Simulation summary

Compound & Symmetry & Theory & Remark & Result \\
\hline
MgCdZn4Te6 & P3m1 & GGA-PBEsol & doubtful & ε$_∞$ (isotropic average) 8.230; average κ$_L$ at 300 K 5.466 W m-1 K-1; phonon thermal conductivity κ$_{ph}$ in the plane normal to c at 300 K 6.176 W m-1 K-1; c-axis lattice thermal conductivity at 300 K 4.047 W m-1 K-1; directionally averaged lattice thermal conductivity at 300 K without isotope scattering 5.606 W m-1 K-1; orientationally averaged refractive index in the long-wavelength limit 2.869 \\
Ge$_3$SSe$_2$ & C2/c, No. 15 & GGA-PBEsol & - & G$_H$ 49.42 GPa; isotropic Young's modulus in the Voigt–Reuss–Hill (VRH) scheme 119.3 GPa; polycrystalline Poisson's ratio ν (Hill average) 0.207; aggregate compressional wave velocity V$_P$ 4.947 km/s; aggregate shear-wave velocity V$_S$ 3.008 km/s; θ$_D$ from the mean sound velocity 360.5 K \\